Computed values

Compound; Space group; Case; Theory; Remark; Result
NbHfS4; P2/m; two-dimensional crystal, 2L; rev-vdW-DF2; doubtful; electronic DOS in a window of about ±0.2 eV centered on the Fermi energy 0.425 states/eV per atom
NbSSe; R3m; two-dimensional crystal, 2L; LDA; -; electronic DOS in a window of about ±0.2 eV centered on the Fermi energy 0.892 states/eV per atom
pyrite-type CuSe2 (110) surface; -; 6.6 Å thick; PBE; -; electronic DOS in a window of about ±0.2 eV centered on the Fermi energy 0.582 states/eV per atom
L12 ZnPt3; Pm-3m; -; PBE; -; "electronic DOS in a window of about ±0.2 eV centered on the Fermi energy 0.985 states/eV per atom; ⟨vF⟩ 3.791 10⁵ m/s"
PdPtW; Imm2; -; PBEsol; -; "electronic DOS in a window of about ±0.2 eV centered on the Fermi energy 0.563 states/eV per atom; ⟨vF⟩ 5.124 10⁵ m/s"
Fe2NiSi; F-43m; -; PBE; -; "electronic DOS in a window of about ±0.2 eV centered on the Fermi energy 0.861 states/eV per atom; ⟨vF⟩ 3.057 10⁵ m/s; spin polarization ratio near the Fermi energy -48.67 %; max. atomic spin moment ms 2.625 Bohr magnetons"
YRh2Si2; I4/mmm; (100) surface, 4.0 Å film; PBEsol; doubtful; electronic DOS in a window of about ±0.2 eV centered on the Fermi energy 0.714 states/eV per atom
InBNAs; R3m; (11-20) surface, 5.2 Å film; PBE; -; electronic DOS in a window of about ±0.2 eV centered on the Fermi energy 0.121 states/eV per atom
GaAlNAs; P3m1; -; AM05; -; electronic DOS in a window of about ±0.2 eV centered on the Fermi energy 0.143 states/eV per atom
fluorite-type NiSi2 (111) surface; -; 12.4 Å thick; PBE; -; electronic DOS in a window of about ±0.2 eV centered on the Fermi energy 0.305 states/eV per atom
LiRuGa2; -; (110) film, about 11 Å thick, with Ge for the outermost Ga; PBE; -; electronic DOS in a window of about ±0.2 eV centered on the Fermi energy 0.549 states/eV per atom
SnGeSe4; P2/m; -; LDA; doubtful; electronic DOS in a window of about ±0.2 eV centered on the Fermi energy 0.188 states/eV per atom
Nb2GeSe (100) surface; Imm2; 5.2 Å thick; PBE+SOC; -; electronic DOS in a window of about ±0.2 eV centered on the Fermi energy 1.100 states/eV per atom
SnNiCuAg; F-43m; -; LDA; -; "electronic DOS in a window of about ±0.2 eV centered on the Fermi energy 0.423 states/eV per atom; ⟨vF⟩ 7.826 10⁵ m/s"
RuTiSi; -; (001)-oriented slab, thickness ≈ 7 Å, indices referred to the ordered cell, Pt substituted for the outermost Si; LDA; -; electronic DOS in a window of about ±0.2 eV centered on the Fermi energy 0.699 states/eV per atom
PtZrSi2 (010) surface; Pmc21; 6.9 Å thick; revPBE; -; electronic DOS in a window of about ±0.2 eV centered on the Fermi energy 0.653 states/eV per atom
B2 CuPd; -; -; r2SCAN; doubtful; electronic DOS in a window of about ±0.2 eV centered on the Fermi energy 0.582 states/eV per atom
RuTiO4 (010) surface; Cmmm; 13.3 Å thick; PBE; -; "electronic DOS in a window of about ±0.2 eV centered on the Fermi energy 0.500 states/eV per atom; spin polarization ratio near the Fermi energy -21.58 %; max. atomic spin moment ms 0.945 Bohr magnetons"
WMoSi4; Cmmm; (010) surface, 7.9 Å film; PBEsol; -; electronic DOS in a window of about ±0.2 eV centered on the Fermi energy 0.493 states/eV per atom
Ti2CN; R-3m; (11-20) surface, 4.5 Å film; PBEsol; -; electronic DOS in a window of about ±0.2 eV centered on the Fermi energy 0.424 states/eV per atom
NiPdGe2 (100) surface; Pmn21; 7.0 Å thick; PBEsol; -; electronic DOS in a window of about ±0.2 eV centered on the Fermi energy 0.418 states/eV per atom
rock salt ZrC; -; -; LDA; -; "electronic DOS in a window of about ±0.2 eV centered on the Fermi energy 0.153 states/eV per atom; ⟨vF⟩ 5.609 10⁵ m/s"
AlInAsSb; R3m; -; PBEsol; doubtful; electronic DOS in a window of about ±0.2 eV centered on the Fermi energy 0.040 states/eV per atom
D022 Ni3V (100) surface; -; 3.5 Å thick; PBE; -; electronic DOS in a window of about ±0.2 eV centered on the Fermi energy 1.594 states/eV per atom
CoFeB (010) surface; Ima2; 10.0 Å thick; PBEsol; -; "electronic DOS in a window of about ±0.2 eV centered on the Fermi energy 0.852 states/eV per atom; spin polarization ratio near the Fermi energy -36.37 %; max. atomic spin moment ms 2.569 Bohr magnetons"
TiOCl; Pmmn; two-dimensional crystal, 2L; r²SCAN+D3(BJ); -; electronic DOS in a window of about ±0.2 eV centered on the Fermi energy 0.503 states/eV per atom
Ag2Li (001) surface; P2/m; 13.5 Å thick; PBE+D3; -; electronic DOS in a window of about ±0.2 eV centered on the Fermi energy 0.311 states/eV per atom
Ga8HfNa (010) surface; C2/m; 4.5 Å thick; PBE; -; electronic DOS in a window of about ±0.2 eV centered on the Fermi energy 0.442 states/eV per atom
WMo4; I4/m; (110) surface, 14.8 Å film; LDA; -; electronic DOS in a window of about ±0.2 eV centered on the Fermi energy 0.752 states/eV per atom
RuMo (11-20) surface; P-6m2; 5.5 Å thick; PBEsol; -; electronic DOS in a window of about ±0.2 eV centered on the Fermi energy 1.157 states/eV per atom
PdCo; -; (100)-oriented slab, roughly 8 Å in thickness, corresponding to a {110} face of the cubic parent; PBEsol; -; "electronic DOS in a window of about ±0.2 eV centered on the Fermi energy 1.097 states/eV per atom; spin polarization ratio near the Fermi energy -73.99 %; max. atomic spin moment ms 2.046 Bohr magnetons"
4H-Ag (0001) surface; P63/mmc; 7.3 Å thick; PBE; -; electronic DOS in a window of about ±0.2 eV centered on the Fermi energy 0.304 states/eV per atom